Computed values

With DD-RSH-CAM, we obtain for the Fe<sub>W</sub> defect in 2H-tungsten disulfide (P6<sub>3</sub>/mmc, No. 194) a shortest Fe–S bond length, q = -4 of 2.40 Å and a displacement of Fe from the lattice site in charge state -4 of 0.03 Å.